Calculated properties

- SrIn2O4 (Pnma): r²SCAN frequency of the most intense Raman mode 529 cm^-1, percentage share of the strongest Raman line in the spectrum's area 30, absolute Raman efficiency of the dominant peak 58 ×10⁻⁹ per cm per sr, Raman scattering efficiency dS/dΩ summed over all modes 190 ×10⁻⁹ per cm per sr, average high-frequency dielectric constant ε_∞ 4.18
- CA6 (No. 186): r²SCAN frequency of the most intense Raman mode 114 cm^-1, percentage share of the strongest Raman line in the spectrum's area 16, absolute Raman efficiency of the dominant peak 5.9 ×10⁻⁹ per cm per sr, Raman scattering efficiency dS/dΩ summed over all modes 38 ×10⁻⁹ per cm per sr, average high-frequency dielectric constant ε_∞ 3.08
- monoclinic AlNbO4 (C2/m): r²SCAN frequency of the most intense Raman mode 927 cm^-1, percentage share of the strongest Raman line in the spectrum's area 32, absolute Raman efficiency of the dominant peak 320 ×10⁻⁹ per cm per sr, Raman scattering efficiency dS/dΩ summed over all modes 1000 ×10⁻⁹ per cm per sr, average high-frequency dielectric constant ε_∞ 3.90
- Cd3Zn2TeSe4 (No. 44): r²SCAN+rVV10 and r²SCAN frequency of the most intense Raman mode 106 cm^-1, percentage share of the strongest Raman line in the spectrum's area 45, absolute Raman efficiency of the dominant peak 410 ×10⁻⁹ per cm per sr, Raman scattering efficiency dS/dΩ summed over all modes 910 ×10⁻⁹ per cm per sr, average high-frequency dielectric constant ε_∞ 6.86
- fluorite-type PtSn2: r²SCAN frequency of the most intense Raman mode 148 cm^-1
- LaBiV2O8 (I-4m2): r²SCAN frequency of the most intense Raman mode 363 cm^-1, percentage share of the strongest Raman line in the spectrum's area 28, absolute Raman efficiency of the dominant peak 560 ×10⁻⁹ per cm per sr, Raman scattering efficiency dS/dΩ summed over all modes 2000 ×10⁻⁹ per cm per sr, average high-frequency dielectric constant ε_∞ 4.59
- LiBeP (P4/nmm): r²SCAN frequency of the most intense Raman mode 449 cm^-1, percentage share of the strongest Raman line in the spectrum's area 34, absolute Raman efficiency of the dominant peak 230 ×10⁻⁹ per cm per sr, Raman scattering efficiency dS/dΩ summed over all modes 650 ×10⁻⁹ per cm per sr, average high-frequency dielectric constant ε_∞ 7.49
- strontium zinc oxysulfide (No. 186): r²SCAN frequency of the most intense Raman mode 80 cm^-1, percentage share of the strongest Raman line in the spectrum's area 29, absolute Raman efficiency of the dominant peak 75 ×10⁻⁹ per cm per sr, Raman scattering efficiency dS/dΩ summed over all modes 260 ×10⁻⁹ per cm per sr, average high-frequency dielectric constant ε_∞ 4.39
- TiIrZnAl (No. 216): r²SCAN frequency of the most intense Raman mode 265 cm^-1, percentage share of the strongest Raman line in the spectrum's area 60, absolute Raman efficiency of the dominant peak 22000 ×10⁻⁹ per cm per sr, Raman scattering efficiency dS/dΩ summed over all modes 36000 ×10⁻⁹ per cm per sr, average high-frequency dielectric constant ε_∞ 24.56
- YAlSe3 (No. 6): r²SCAN+rVV10 and r²SCAN frequency of the most intense Raman mode 195 cm^-1, percentage share of the strongest Raman line in the spectrum's area 16, absolute Raman efficiency of the dominant peak 250 ×10⁻⁹ per cm per sr, Raman scattering efficiency dS/dΩ summed over all modes 1600 ×10⁻⁹ per cm per sr, average high-frequency dielectric constant ε_∞ 5.50
- Heusler Fe2TiSn: r²SCAN frequency of the most intense Raman mode 215 cm^-1
- Li7SbO6 (No. 146): r²SCAN frequency of the most intense Raman mode 700 cm^-1, percentage share of the strongest Raman line in the spectrum's area 38, absolute Raman efficiency of the dominant peak 60 ×10⁻⁹ per cm per sr, Raman scattering efficiency dS/dΩ summed over all modes 160 ×10⁻⁹ per cm per sr, average high-frequency dielectric constant ε_∞ 2.98
- MgGaF5 (No. 20): r²SCAN frequency of the most intense Raman mode 594 cm^-1, percentage share of the strongest Raman line in the spectrum's area 30, absolute Raman efficiency of the dominant peak 9.0 ×10⁻⁹ per cm per sr, Raman scattering efficiency dS/dΩ summed over all modes 30 ×10⁻⁹ per cm per sr, average high-frequency dielectric constant ε_∞ 2.13
- rubidium trisulfide (No. 36): r²SCAN+rVV10 and r²SCAN frequency of the most intense Raman mode 463 cm^-1, percentage share of the strongest Raman line in the spectrum's area 38, absolute Raman efficiency of the dominant peak 990 ×10⁻⁹ per cm per sr, Raman scattering efficiency dS/dΩ summed over all modes 2600 ×10⁻⁹ per cm per sr, average high-frequency dielectric constant ε_∞ 3.66
- Ca2MgP2 (No. 36): r²SCAN frequency of the most intense Raman mode 203 cm^-1, percentage share of the strongest Raman line in the spectrum's area 12, absolute Raman efficiency of the dominant peak 130 ×10⁻⁹ per cm per sr, Raman scattering efficiency dS/dΩ summed over all modes 1100 ×10⁻⁹ per cm per sr, average high-frequency dielectric constant ε_∞ 7.12
- cubic zirconium vanadate (No. 205): r²SCAN frequency of the most intense Raman mode 795 cm^-1, percentage share of the strongest Raman line in the spectrum's area 52, absolute Raman efficiency of the dominant peak 930 ×10⁻⁹ per cm per sr, Raman scattering efficiency dS/dΩ summed over all modes 1800 ×10⁻⁹ per cm per sr, average high-frequency dielectric constant ε_∞ 3.86
- yttrium dititanate (No. 36): r²SCAN frequency of the most intense Raman mode 888 cm^-1, percentage share of the strongest Raman line in the spectrum's area 9, absolute Raman efficiency of the dominant peak 170 ×10⁻⁹ per cm per sr, Raman scattering efficiency dS/dΩ summed over all modes 1900 ×10⁻⁹ per cm per sr, average high-frequency dielectric constant ε_∞ 4.81
- ZrRhBi (No. 216): r²SCAN frequency of the most intense Raman mode 192 cm^-1, percentage share of the strongest Raman line in the spectrum's area 99, absolute Raman efficiency of the dominant peak 11000 ×10⁻⁹ per cm per sr, Raman scattering efficiency dS/dΩ summed over all modes 11000 ×10⁻⁹ per cm per sr, average high-frequency dielectric constant ε_∞ 17.29
- Bi3(TeO6)(BO3) (P63): r²SCAN frequency of the most intense Raman mode 81 cm^-1, percentage share of the strongest Raman line in the spectrum's area 21, absolute Raman efficiency of the dominant peak 410 ×10⁻⁹ per cm per sr, Raman scattering efficiency dS/dΩ summed over all modes 2000 ×10⁻⁹ per cm per sr, average high-frequency dielectric constant ε_∞ 4.75
- aluminium vanadate (No. 186): r²SCAN frequency of the most intense Raman mode 1055 cm^-1, percentage share of the strongest Raman line in the spectrum's area 49, absolute Raman efficiency of the dominant peak 130 ×10⁻⁹ per cm per sr, Raman scattering efficiency dS/dΩ summed over all modes 270 ×10⁻⁹ per cm per sr, average high-frequency dielectric constant ε_∞ 2.44
- CsPt2Se3 (No. 166): r²SCAN+rVV10 and r²SCAN frequency of the most intense Raman mode 210 cm^-1, percentage share of the strongest Raman line in the spectrum's area 42, absolute Raman efficiency of the dominant peak 5600 ×10⁻⁹ per cm per sr, Raman scattering efficiency dS/dΩ summed over all modes 13000 ×10⁻⁹ per cm per sr, average high-frequency dielectric constant ε_∞ 8.37
- Mg2ZnAs2 (No. 156): r²SCAN frequency of the most intense Raman mode 172 cm^-1, percentage share of the strongest Raman line in the spectrum's area 55, absolute Raman efficiency of the dominant peak 3500 ×10⁻⁹ per cm per sr, Raman scattering efficiency dS/dΩ summed over all modes 6300 ×10⁻⁹ per cm per sr, average high-frequency dielectric constant ε_∞ 10.83
- Ag2BeSnS4 (I-4): r²SCAN frequency of the most intense Raman mode 341 cm^-1, percentage share of the strongest Raman line in the spectrum's area 43, absolute Raman efficiency of the dominant peak 7400 ×10⁻⁹ per cm per sr, Raman scattering efficiency dS/dΩ summed over all modes 17000 ×10⁻⁹ per cm per sr, average high-frequency dielectric constant ε_∞ 6.66
- NaCaVO4 (No. 63): r²SCAN frequency of the most intense Raman mode 891 cm^-1, percentage share of the strongest Raman line in the spectrum's area 32, absolute Raman efficiency of the dominant peak 140 ×10⁻⁹ per cm per sr, Raman scattering efficiency dS/dΩ summed over all modes 430 ×10⁻⁹ per cm per sr, average high-frequency dielectric constant ε_∞ 3.15